First-principles data

1. ZrTi$_{2}$Pd (space group P4/mmm): DFT (r2SCAN) ρλ perpendicular to the c-axis 10.05 10⁻¹⁶ Ω m², ρλ along the c-axis 16.82 10⁻¹⁶ Ω m²
2. MgTaPt$_{2}$ (space group P4/mmm): DFT (r2SCAN) ρλ perpendicular to the c-axis 12.45 10⁻¹⁶ Ω m², ρλ along the c-axis 11.19 10⁻¹⁶ Ω m²